Compound; Symmetry; Case; Theory; Unit cell dimension a [Å]; c-axis lattice parameter [Å]; D_calc [g/cm3]; Mean NN distance [Å]; Minimum first-shell distance around W [Å]; First-shell W bond distance (max.) [Å]; expt.
3R-WS2; R3m; +4.5% biaxial strain in the (0001) plane; r2SCAN+D3(BJ); 3.314; 18.14; 7.160; 2.440; 2.439; 2.440; unstrained WS2 (3R, R3m): a = 3.16, c = 18.45 Å, density 7.73 g/cm³